Zn₄Cu₂La₃ [C2/m, no. 12], strained +1.2% in shear between [100] and [010] by AM05 -> density of states within about 0.2 eV of the Fermi level 0.848 states/eV per atom
Ni₂Mo₃Nb₄ [P3̄m1, no. 164], -0.75% uniaxial deformation along [11̄00] by r2SCAN meta-GGA -> density of states within about 0.2 eV of the Fermi level 1.040 states/eV per atom, energy relative to the unstrained cell 0.408 meV/atom, uniaxial stress, positive in tension -1.272 GPa
Bi₂SbGaTe₆ [R3m, no. 160] by r2SCAN+D3(BJ)-ATM -> density of states within about 0.2 eV of the Fermi level 0.091 states/eV per atom
CuPdLa₂O₆ [R3̄, no. 148], (0001) in-plane biaxial strain of +2% by WC -> density of states within about 0.2 eV of the Fermi level 0.520 states/eV per atom